Simulation summary

Al₂CuSc in P4/mmm | OFR2 | density of states within about 0.2 eV of the Fermi energy: 0.499 states/eV per atom | avg. Fermi velocity vF: 5.724 10⁵ m/s
Nb4AlC2As in P-6m2 | hybrid DFT (HSE06) | density of states within about 0.2 eV of the Fermi energy: 0.307 states/eV per atom
Ni₅Ta in F4̄3m, +1.2% strain applied along the [111] axis | DFT (r2SCAN) | density of states within about 0.2 eV of the Fermi energy: 0.698 states/eV per atom | energy relative to the unstrained structure: 1.646 meV/atom | tension-positive uniaxial stress: 3.787 GPa
SrPtGe3 in I4mm, +3.6% uniaxial strain along [001] | hybrid DFT (HSE06) | density of states within about 0.2 eV of the Fermi energy: 0.256 states/eV per atom | energy relative to the unstrained structure: 7.613 meV/atom | tension-positive uniaxial stress: 3.377 GPa
Ir₂HfAl in Fm3̄m, fixed MgHfIr₂ cell | hybrid DFT (HSE06) | density of states within about 0.2 eV of the Fermi energy: 0.744 states/eV per atom | avg. Fermi velocity vF: 3.677 10⁵ m/s
GaIr₂Ta in I4/mmm | HSE12s | density of states within about 0.2 eV of the Fermi energy: 0.085 states/eV per atom
La₂YMgO in P4/mmm | SCAN | density of states within about 0.2 eV of the Fermi energy: 0.827 states/eV per atom
AlB2-type zirconium boride, under biaxial strain of +1% in the (101̄0) plane | vdW-DF-cx | density of states within about 0.2 eV of the Fermi energy: 0.103 states/eV per atom | energy relative to the unstrained structure: 3.659 meV/atom | avg. in-plane stress (+ = tension): 5.821 GPa
AgAuNiSr in R3m | HSE12 | density of states within about 0.2 eV of the Fermi energy: 0.327 states/eV per atom | avg. Fermi velocity vF: 8.022 10⁵ m/s
CuAg₂Co in P4/mmm | HSE12s | density of states within about 0.2 eV of the Fermi energy: 0.293 states/eV per atom | spin polarisation of the electronic states near the Fermi level: -16.89 % | largest single-site spin moment (m_max): 2.665 μ_B
ScMg₄Sr in F4̄3m, +0.8% strain applied along the [110] axis | DFT-PBEsol | density of states within about 0.2 eV of the Fermi energy: 0.879 states/eV per atom | energy relative to the unstrained structure: 0.317 meV/atom | tension-positive uniaxial stress: 0.441 GPa
BaCaIr2Ge6 in Amm2 | DFT (r2SCAN) | density of states within about 0.2 eV of the Fermi energy: 0.365 states/eV per atom | G_Hill: 44.09 GPa | isotropic Young's modulus in the Voigt–Reuss–Hill (VRH) scheme: 114.4 GPa | Poisson's ratio (Hill): 0.297 | polycrystalline longitudinal elastic wave velocity vl: 4.335 km s⁻¹ | S-wave velocity of the polycrystalline material: 2.330 km s⁻¹
Sn₂NaCsSb₂ in P3̄m1 | vdW-DF3-opt2 | density of states within about 0.2 eV of the Fermi energy: 0.483 states/eV per atom
NbW₂Ta in Pm, fixed TaW₂Mo cell | r2SCAN+SOC | density of states within about 0.2 eV of the Fermi energy: 0.694 states/eV per atom | avg. Fermi velocity vF: 5.727 10⁵ m/s
GaLi₂ in Cmcm, -2% strain applied along the [010] axis | DFT (r2SCAN) | density of states within about 0.2 eV of the Fermi energy: 0.212 states/eV per atom | energy relative to the unstrained structure: 1.077 meV/atom | tension-positive uniaxial stress: -1.159 GPa
AgPdZr₄ in P4/mmm | hybrid DFT (HSE06) | density of states within about 0.2 eV of the Fermi energy: 0.412 states/eV per atom